DFT results

| Crystal | System | Method | Remark | Barrier for the same area of wall without the defect [eV] |
|---|---|---|---|---|
| Ti substituting for Al at the 180° domain wall on (10-10) in wurtzite AlN | the zigzag inversion boundary IDB*, charge +1, one defect per 185 Å² of wall, wall moving held flat | PBEsol on r2SCAN+rVV10 geometries | not checked against measurements | 5.594 |
| Y in place of Hf at the 180° domain wall on (010) in polar orthorhombic (Pca21) HfO2 | with the tetragonal pattern reversed and the polar layers in register, which is locally Pbca, at -2% biaxial strain across the polar axis, charge -1, defect at (0, 0, 0) of the non-polar parent's cell, one defect per 52 Å² of wall, wall moving with oxygen crossing the cation plane | LDA on r2SCAN+rVV10 geometries | not checked against measurements | 0.775 |
| F in place of O at the 180° domain wall on (100) in tetragonal BaTiO3 | with a and b clamped to SrTiO3, charge +1, defect at (0.5, 0.5, 0) of the non-polar parent's cell, one defect per 65 Å² of wall, wall moving held flat | r2SCAN+rVV10 | not checked against measurements | 0.321 |
| Be in place of Ga at the 180° domain wall on (21-30) in wurtzite GaN | an IDB* with a kink every 2½ cells, whose step moves those kinks, charge -1, one defect per 87 Å² of wall | HSE06 on r2SCAN+rVV10 geometries | not checked against measurements | 1.137 |
| Sc_Zr at the 180° domain wall on (010) in polar orthorhombic ZrO2 (space group Pca2_1) | with the tetragonal pattern reversed and the polar layers in register, which is locally Pbca, charge -1, defect at (0, 0, 0) of the non-polar parent's cell, one defect per 54 Å² of wall, wall moving with oxygen crossing the cation plane | r2SCAN+rVV10 | not checked against measurements | 0.656 |
| P_Hf at the 180° domain wall on (010) in polar orthorhombic Hf0.5Zr0.5O2 (space group Pca2_1) | with the tetragonal pattern reversed and the polar layers in register, which is locally Pbca, cations ordered in planes that alternate along c, charge +1, defect at (0, 0, 0) of the non-polar parent's cell, one defect per 53 Å² of wall, wall moving with oxygen crossing the cation plane | r2SCAN on r2SCAN+rVV10 geometries | not checked against measurements | 0.774 |
| polar orthorhombic Pca2₁ Hf0.5Zr0.5O2 with Si on an Hf site paired with a vacant O site at the 180° domain wall on (100) | with the tetragonal pattern reversed and the polar layers in register, cations ordered in planes that alternate along c, charge 0, defect at (0, 0, 0) and (0.25, -0.25, 0.25) of the non-polar parent's cell, 3-fold O site, one defect per 51 Å² of wall, wall moving with oxygen crossing the cation plane | HSE06 on r2SCAN+rVV10 geometries | not checked against measurements | 0.106 |
| Ce substituting for Zn at the 180° domain wall on (21-30) in wurtzite ZnO | an IDB* with a kink every 2½ cells, whose step moves those kinks, charge +2, one defect per 89 Å² of wall | r2SCAN on r2SCAN+rVV10 geometries | not checked against measurements | 0.486 |